DFT results

Ga$_2$Pd$_2$Sc [P-3m1, No. 164] by DFT-r2SCAN => ρ(300 K) 14 micro-ohm cm